(21-32) twin boundary of HCP Os
functional: DFT (r2SCAN)
smallest distance between two Os atoms: 2.49 Å